DFT results

Rb2CaMn2Te4 in C2/m | PET-OMat-S (machine-learned potential) | formation energy: -0.85 eV/atom